Simulation summary

* monoclinic hafnium(IV) oxide (space group P2₁/c), gold incorporated on the hafnium sublattice, total magnetic moment 1 μB for q = -2 and 0 μB for q = -3: r2SCAN (remark: it has rearranged away from the named sites; one vibration describes it poorly; such values missed their lab check) Huang–Rhys factor for lattice relaxation after the charge-state change -3 → -2, evaluated in charge state -2 89, effective phonon energy at charge -2, -2/-3 configuration coordinate 19 meV, Huang–Rhys factor for lattice relaxation after the charge-state change -2 → -3, evaluated in charge state -3 75, effective phonon energy at charge -3, -2/-3 configuration coordinate 18 meV
* quartz (silicon(IV) oxide) (space group P3₂21), hydrogen interstitial, total magnetic moment 0 μB for q = +1 and 1 μB for q = 0: DD-r²SCAN (remark: one charge is never the lowest (negative U); one vibration describes it poorly; such values missed their lab check) Huang–Rhys factor for lattice relaxation after the charge-state change 0 → +1, evaluated in charge state +1 63, effective phonon energy at charge +1, +1/0 configuration coordinate 91 meV, effective phonon energy at charge 0, +1/0 configuration coordinate 35 meV